Simulation summary

## beta-gallia [C2/m, No. 12], Li$_{Ga}$–Fe$_{Ga}$, charge -1, spin 2, on the Ga site with 4 O at a mean 1.84 Å and the Ga site with 6 O at a mean 2.00 Å, about C1 symmetry
DD-PBE0 on HSE06 geometries results
summed spin population Σρ(Fe): 3.58 electrons
summed spin population Σρ(Ga): 0.03 electrons
summed spin population Σρ(Li): 0.00 electrons
summed spin population Σρ(O): 0.38 electrons

## hydroxylated h-La$_{2}$O$_{3}$(0001) (10.0 OH nm⁻²), band of the O-H stretch of hydrogen-bonded OH bonded to Hf and two La (one mode per cell) at the reacting site before the step O-H* + O-HfCl3* → (O)2HfCl2* + HCl (earlier: HfCl4 binds at O-H and loses Cl as HCl), 1.2 nm² cell
rev-vdW-DF2 results
remark: such values missed their lab check in r2SCAN+rVV10; one of several forms of this termination
vibrational frequency in the harmonic approximation: 3433 cm-1

## alpha-quartz silicon dioxide [P3$_{2}$21, No. 154], K$_{i}$–Sn$_{Si}$, charge +1
r2SCAN meta-GGA results
remark: such values missed their lab check
O 1s binding energy shift relative to defect-free bulk in the initial-state approximation (single atom 3.4 Å from the defect centre): 0.95 eV
O 1s binding energy shift relative to defect-free bulk in the initial-state approximation (single atom 3.5 Å from the defect centre): 1.08 eV
Si 2p binding energy shift from the defect-free crystal in the initial-state approximation, for one atom 3.7 Å from the defect centre (lower value of 2 site types at this distance): 0.92 eV
initial-state Si 2p core-level binding energy shift relative to the pristine crystal for an atom 3.7 Å from the defect center (higher value of 2 inequivalent site types at that distance): 1.07 eV
O 1s binding energy shift relative to defect-free bulk in the initial-state approximation (single atom 3.7 Å from the defect centre): 1.19 eV
O 1s binding energy shift relative to defect-free bulk in the initial-state approximation (single atom 4.1 Å from the defect centre): 0.99 eV

## β-silicon nitride, C$_{Si}$–C$_{Si}$, net spin 0 μB at charge 0 and 1 μB at charge -1, in a metastable form at charge 0
DD-r²SCAN results
remark: one charge is never the lowest (negative U); the pair isn't bound at some charges
configuration-coordinate difference ΔQ between the q = 0 and q = -1 equilibrium geometries: 0.95 amu^½ Å
largest single-atom relaxation between charge states 0 and -1: 0.13 Å